Computed values

According to PBE, hexagonal CNNb2 [P-6m2, #187] has an electronic density of states near the Fermi level (within about 0.4 eV) of 0.507 states/eV per atom.
At the rev-vdW-DF2 level, neutral tantalum on the molybdenum site (Ta_Mo) (site 1 of 2) in trigonal Mo2S8TaW [P3m1, #156] (supercell size: 36 atoms) shows an electronic density of states near the Fermi level (within about 0.4 eV) of 0.292 states/eV per atom.
At the PBE level, the (001) surface of MnZnTe2 [Pnnm] (6.3 Å film) shows an electronic density of states near the Fermi level (within about 0.4 eV) of 0.448 states/eV per atom, a spin polarization near the Fermi level of -28.67 % and a max. atomic spin moment ms of 4.012 μ_B.
At the r²SCAN+rVV10 level, WSnS2Se2 [P3m1] shows an electronic density of states near the Fermi level (within about 0.4 eV) of 0.147 states/eV per atom.
At the PBEsol level, carbon incorporated on the nitrogen sublattice (C_N) in rhombohedral BHfNTi [R3m, #160] (doped with 14.3% carbon) shows an electronic density of states near the Fermi level (within about 0.4 eV) of 0.252 states/eV per atom.
At the PBEsol level, a neutral W vacancy in WTiN2 [P-3m1] (36-atom cell) shows an electronic density of states near the Fermi level (within about 0.4 eV) of 0.365 states/eV per atom.
At the PBE level, orthorhombic nickel monoaluminide [Cmmm, #65] ((110) biaxial strain, ε∥ = +1.6%) shows an electronic density of states near the Fermi level (within about 0.4 eV) of 0.446 states/eV per atom.
At the rev-vdW-DF2 level, trigonal Cr2SiTe6 [P-3m1, #164] shows an electronic density of states near the Fermi level (within about 0.4 eV) of 0.525 states/eV per atom, a spin polarization near the Fermi level of 36.11 % and a max. atomic spin moment ms of 2.697 μ_B.
According to PBE+SOC, W2C [P-31m] has an electronic density of states near the Fermi level (within about 0.4 eV) of 0.560 states/eV per atom.
According to AM05, platinum has an electronic density of states near the Fermi level (within about 0.4 eV) of 1.552 states/eV per atom.
At the SCAN level, a neutral iridium-site vacancy (V_Ir) in orthorhombic IrO4Ru [Cmmm, #65] (in-plane biaxial strain of -1.5%, (100)-oriented ({110} in the tetragonal setting), supercell size 24 atoms) shows an electronic density of states near the Fermi level (within about 0.4 eV) of 0.525 states/eV per atom.
At the LDA level, cubic nickel cobalt sulfide [Fd-3m, #227] shows an electronic density of states near the Fermi level (within about 0.4 eV) of 0.497 states/eV per atom.
At the PBEsol level, manganese incorporated on the molybdenum sublattice (Mn_Mo) in tetragonal GeMoSi [I4mm, #107] (1/9 substitution) shows an electronic density of states near the Fermi level (within about 0.4 eV) of 0.225 states/eV per atom, a spin polarization near the Fermi level of 12.54 %, a total spin magnetic moment of the cell of 0.630 μ_B and a max. atomic spin moment ms of 0.613 μ_B.
According to r2SCAN, Nb6AlSn [Pm-3] has an electronic density of states near the Fermi level (within about 0.4 eV) of 1.130 states/eV per atom and a max. Γ phonon freq. (computed cell) of 278.1 cm-1.
At the LDA level, Cu2STe [P4mm] shows an electronic density of states near the Fermi level (within about 0.4 eV) of 0.545 states/eV per atom.
At the PBEsol level, Ga substituting for Sn in SnSi2Ge3 [P3m1] (1 in 4) shows an electronic density of states near the Fermi level (within about 0.4 eV) of 0.112 states/eV per atom.
At the LDA level, a neutral Pb vacancy (next to 4 Ge) in PbSiGe2 [P3m1] (32-atom cell) shows an electronic density of states near the Fermi level (within about 0.4 eV) of 0.287 states/eV per atom.
At the PBEsol level, a neutral interstitial nitrogen atom (N_i) in NiAs-type manganese telluride (supercell size: 36 atoms) shows an electronic density of states near the Fermi level (within about 0.4 eV) of 0.259 states/eV per atom, a spin polarization near the Fermi level of 12.35 %, a total spin magnetic moment of the cell of 0.102 μ_B and a max. atomic spin moment ms of 4.115 μ_B.
At the PBEsol level, a neutral B interstitial in TiZrN2 [P4/mmm] (32-atom cell) shows an electronic density of states near the Fermi level (within about 0.4 eV) of 0.374 states/eV per atom.
At the LDA level, hexagonal AsCo3Mn3P2 [P-62m, #189] shows an electronic density of states near the Fermi level (within about 0.4 eV) of 0.735 states/eV per atom, a spin polarization near the Fermi level of -25.38 % and a max. atomic spin moment ms of 2.660 μ_B.
According to PBEsol, a neutral platinum-site vacancy (V_Pt) (site 1 of 3) in monoclinic PdPt3Si4 [Pm, #6] (supercell size: 32 atoms) has an electronic density of states near the Fermi level (within about 0.4 eV) of 0.244 states/eV per atom.
At the r2SCAN level, tetragonal Au6Mo3Pt6W [I4mm, #107] shows an electronic density of states near the Fermi level (within about 0.4 eV) of 0.861 states/eV per atom, a spin polarization near the Fermi level of 23.64 % and a max. atomic spin moment ms of 2.882 μ_B.
According to vdW-DF-cx, hexagonal BaCu [P63/mmc, #194] (remark: doubtful: the average over energy may be far from the value at the Fermi level itself, and can even change the other way) has an electronic density of states near the Fermi level (within about 0.4 eV) of 0.655 states/eV per atom.
At the PBEsol level, trigonal C5MoSi4 [P3m1, #156] shows an electronic density of states near the Fermi level (within about 0.4 eV) of 0.234 states/eV per atom.